Simulation summary

Compound & Space group & System & Method & Result \\
\hline
orthorhombic Mn$_{3}$CuPo$_{4}$(010) surface & Pccm, No. 49 & spin-paired calculation & r2SCAN & work function φ 4.75 eV \\
monoclinic GaTi$_{2}$SbO$_{8}$ & P2/c, No. 13 & - & r2SCANh & computed minimum direct energy gap 4.32 eV; computed band gap including spin-orbit coupling 4.15 eV; crystallographic density D$_{x}$ 5.55 g/cc; decomposition energy (negative if stable) 27 meV per atom \\
triclinic Mg$_{3}$V$_{4}$(PO$_{4}$)$_{6}$ & P$\bar{1}$, No. 2 & - & r2SCAN+U & magnetic moment 0.00 μB/atom \\
tetragonal Ti$_{9}$V$_{2}$Co$_{2}$NiC$_{11}$ & P4/mmm, No. 123 & double counting: fixed, bands: pbesol, kelvin: 600 & PBEsol+DMFT at 600 K with a fixed double counting, paramagnetic & DMFT bandgap E$_{g}$ in the PM phase 0.0 eV; DMFT quasiparticle mass enhancement m*/m$_{b}$ 2.64; DMFT electronic specific heat coefficient per formula unit 82.1 mJ/(mol K²); max. long-lived local moment m$_{z}$ (DMFT, PM phase) 0.96 Bohr magnetons; max. local √⟨m_z²⟩ (DMFT) 1.74 Bohr magnetons \\